The (010) facet of orthorhombic AlNbO4 (aluminum orthoniobate) (Pbcn) (film thickness 11.3 Å) was studied in r2SCAN+D3(BJ), where its electron affinity equals 3.91 eV.
A nanosheet of rhombohedral InSbSeTe2 (R3m) (layer count 2) was studied in HSE03 (remark: doubtful), where its electron affinity equals 4.11 eV.
Within DFT-LDA, the (110) facet of orthorhombic Ge2N2O (Cmc21) (film thickness 14.8 Å) is found to have an electron affinity of 4.61 eV.
Within PBE+D3(BJ), a nanosheet of monoclinic ordered Sb2Se0.5Te2.5 (P2/m) (layer count 2) is found to have an electron affinity of 4.35 eV.
The (010) facet of sinoite (disilicon dinitride oxide) (film thickness 11.0 Å) was studied in DFT (PBE), where its electron affinity equals 3.41 eV.
Measurements on Ta2O5 (phase not stated) find an electron affinity of 3.3 eV. Within DFT (PBEsol), the (010) surface of Ta2O5 (Cmmm) (13.0 Å film) is found to have an electron affinity of 4.72 eV.
Within DFT (PBEsol), the (110) surface of Sc3Al2N5 (I4/mmm) (8.7 Å film) is found to have an electron affinity of 2.82 eV.
The (11-20) facet of rhombohedral CdPbSSe (R3m) (film thickness 8.1 Å) was studied in HSE06@PBE, where its electron affinity equals 3.40 eV.